Computed values

Crystal; Case; Method; Remark; Result
bare (0001) face of ruthenium; "reaction Ru(dmpd)2 → C14H21Ru* + H* (by C-H scission; Ru(dmpd)2 = bis(2,4-dimethylpentadienyl)ruthenium) at a full inhibitor layer of butanethiol (bound by BuSH → C4H9S* + ½ H2; 5.7 per nm²), 1.57 nm² of surface per supercell"; optB88-vdW//r²SCAN+rVV10; "not checked against measurements; a surface atom is drawn up, over an unknown barrier; from a constrained structure, not a true saddle"; "TS energy relative to separated reactants 5.48 eV; ETS − EIS, with the adsorbed state as initial state (IS) 6.21 eV; shift of the transition-state energy by the inhibitor, inhibited less uninhibited surface, each at its best site 8.09 eV"
bare (111) face of copper; "reaction HfCp(NMe2)3 → C11H22HfN3* + H* (by C-H scission; HfCp(NMe2)3 = (cyclopentadienyl)tris(dimethylamido)hafnium) at a full inhibitor layer of methanethiol (bound by MeSH → CH3S* + ½ H2; 6.1 per nm²), 1.48 nm² of surface per supercell"; optB88-vdW//r²SCAN+rVV10; "not checked against measurements; the inhibitors move aside, over an unknown barrier"; "TS energy relative to separated reactants 1.33 eV; ETS − EIS, with the adsorbed state as initial state (IS) 2.26 eV; shift of the transition-state energy by the inhibitor, inhibited less uninhibited surface, each at its best site 1.87 eV"
amorphous SiC:H with a hydrogen content of 42 at.% (simulation cell Si₄₀C₄₄H₆₀); reaction Si-CH3 + NH3 → Si-NH2 + CH4 of one molecule with one Si-CH3 bond, avg. over 3 typical bond sites; r²SCAN+rVV10; "barely checked against measurements; the glass is a bond-switching model; probably about 0.2 eV too low, to judge by coupled cluster on molecules"; "reaction barrier measured from the free molecule and the empty glass 2.59 eV; barrier height from the molecule's lowest-energy configuration adjacent to the bond 2.58 eV"
amorphous HfO2 with 6.7 OH per nm²; "reaction [C4H9S]* + HfCp2Cl2 → Cl* + [C4H9S]Hf(C5H5)2Cl (HfCp2Cl2 = dichlorobis(cyclopentadienyl)hafnium) at a full inhibitor layer of butanethiol (bound by BuSH + OH* → C4H9S* + H2O; 3.3 per nm²), 1.19 nm² cell"; rev-vdW-DF2//r²SCAN+rVV10; "not checked against measurements; an unconfirmed saddle; one patch of a glass that a learned potential made"; "TS energy relative to separated reactants 0.30 eV; ETS − EIS, with the adsorbed state as initial state (IS) 1.04 eV"
amorphous SiO₂ film surface with an areal OH density of 4.1/nm²; "reaction [C4H9O3P]H* + Ru(EtCp)(dmpd) → [C4H9O3P]Ru(EtCp)* + Hdmpd (Ru(EtCp)(dmpd) = (2,4-dimethylpentadienyl)(ethylcyclopentadienyl)ruthenium) at a full inhibitor layer of butylphosphonic acid (bound by BuPO3H2 + OH* → PC4H10O3* + H2O; 3.4 per nm²), 1.45 nm² of surface per supercell"; ωB97M-V//r²SCAN+rVV10; "not checked against measurements; a higher saddle may lie on the way; an unconfirmed saddle; one patch of a glass that a learned potential made; the slab has a lower form"; "TS energy relative to separated reactants 0.64 eV; ETS − EIS, with the adsorbed state as initial state (IS) 1.62 eV"
amorphous Al2O3 with 7.2 OH per nm²; "reaction O-H* + Mo(NtBu)2(NMe2)2 → O-Mo(NtBu)2(NMe2)* + HNMe2 (Mo(NtBu)2(NMe2)2 = bis(tert-butylimido)bis(dimethylamido)molybdenum) at a full inhibitor layer of bis(dimethylamino)dimethylsilane (bound by SiMe2(NMe2)2 + H* → SiC4H12N* + C2H7N; 1.8 per nm²), less one molecule per cell,, 1.11 nm² cell"; HSE06-D3(BJ)//r²SCAN+rVV10; "not checked against measurements; one patch of a glass that a learned potential made; the slab has a lower form; the top may be a constrained point on the way into the layer"; "TS energy relative to separated reactants -0.72 eV; shift of the transition-state energy by the inhibitor, inhibited less uninhibited surface, each at its best site 0.49 eV"
Cu native-oxide surrogate, Cu₂O(100) with 5.6 bridging OH per square nanometer; reaction O-H* + AlMe2(OiPr) → O-AlMe(OiPr)* + CH4 (AlMe2(OiPr) = isopropoxodimethylaluminium), 1.43 nm² of surface per supercell; HSE06-D3(BJ)//r²SCAN+rVV10; r2SCAN+rVV10 missed its lab check on barriers; TS energy relative to separated reactants -1.21 eV
clean TiN (100) facet; "reaction [C4H7O]* + Ru(PhEt)(Et-chd) → [C4H7O]Ru(PhEt)* + Et-chd (Ru(PhEt)(Et-chd) = (1-ethyl-1,4-cyclohexadiene)(ethylbenzene)ruthenium) at a full inhibitor layer of butanal (bound by butanal → C4H7O* + ½ H2; 5.6 per nm²), less one molecule per cell,, 1.78 nm² of surface per supercell"; rev-vdW-DF2//r²SCAN+rVV10; "not checked against measurements; from a constrained structure, not a true saddle; the true top may be higher"; "TS energy relative to separated reactants 2.49 eV; ETS − EIS, with the adsorbed state as initial state (IS) 3.07 eV"
amorphous SiOCN with 11% H (modelled as Si40O40N18C10H14); reaction Si-N + H2O → Si-OH + H-N of one molecule with one Si-N bond, at one 1.73 Å bond picked for a low transition state, with the attacked Si bonded to 2 O, 1 N and 1 C, and the leaving N to 3 Si at angles of 107° and 135° to the bond; rev-vdW-DF2 on r²SCAN+rVV10 geometries; "barely checked against measurements; the glass is a bond-switching model; probably about 0.2 eV too low, to judge by coupled cluster on molecules; the attacked bond doesn't fully break"; "reaction barrier measured from the free molecule and the empty glass 0.46 eV; barrier height from the molecule's lowest-energy configuration adjacent to the bond 0.89 eV"
bare (0001) face of cobalt; "reaction Ru(tmm)(CO)3 → C7H5O3Ru* + H* (by C-H scission; Ru(tmm)(CO)3 = tricarbonyl(trimethylenemethane)ruthenium) at a full inhibitor layer of (dimethylamino)trimethylsilane (bound by SiMe3(NMe2) → SiC5H14N* + ½ H2; 2.0 per nm²), 1.47 nm² of surface per supercell"; rev-vdW-DF2//r²SCAN+rVV10; "not checked against measurements; the inhibitors move aside, over an unknown barrier; the top may be a constrained point on the way into the layer"; "TS energy relative to separated reactants 0.10 eV; shift of the transition-state energy by the inhibitor, inhibited less uninhibited surface, each at its best site 2.29 eV"
amorphous Si3N4 with 4.3 NH2 and 4.3 NH per nm²; "reaction N-H* + Hf(OiPr)4 → N-Hf(OiPr)3* + iPrOH (Hf(OiPr)4 = tetraisopropoxohafnium) at a full inhibitor layer of acetic acid (bound by AcOH + NH2* → C2H3O2* + NH3; 4.3 per nm²), 1.16 nm² cell"; optB88-vdW//r²SCAN+rVV10; "not checked against measurements; its edge-sharing tetrahedra may be unusually reactive; one patch of a glass that a learned potential made; the slab has a lower form"; "TS energy relative to separated reactants 0.28 eV; shift of the transition-state energy by the inhibitor, inhibited less uninhibited surface, each at its best site 1.55 eV; energy change of reaction from isolated reactants to adsorbed products -0.10 eV; ΔE_rxn (separated reactants → separated products) 0.00 eV"
methyl-terminated OSG (SiCOH) with Me/Si ≈ 0.67 (Si₂₇C₁₈O₄₅H₅₄ cell); reaction Si-O + NH3 → Si-NH2 + H-O of one molecule with one Si-O bond, avg. over 3 typical bond sites; r²SCAN+rVV10; "barely checked against measurements; the glass is a bond-switching model; probably about 0.2 eV too low, to judge by coupled cluster on molecules"; "reaction barrier measured from the free molecule and the empty glass 1.66 eV; barrier height from the molecule's lowest-energy configuration adjacent to the bond 1.95 eV"